Within DD-RSH-CAM, with the vacuum from r²SCAN+rVV10, the (0001) surface plane of alpha-anhydrous magnesium chloride is found to have an ionisation energy by DD-RSH-CAM of 10.24 eV and an electron affinity by DD-RSH-CAM of 1.22 eV. orthorhombic Ba2NaO5V (Pnma) was studied in DFT-r2SCAN, where its volume equals 16.4 Å³ per atom. Within DFT-r2SCAN, trigonal Al3LiO9Ti2 (P-3) is found to have a mean surface energy of the equilibrium shape of 0.83 J/m², a share of the equilibrium shape on its main form of face of 61 %, a flatness of the equilibrium shape of 3.27, an elongation of the equilibrium shape of 1, a sphericity of the equilibrium shape of 0.73 and a formation energy of a 5 nm particle of -3.104 eV per atom. trigonal LaN5Th3 (P3m1) was studied in DFT-HSE06, where its theoretical least direct gap equals 2.12 eV.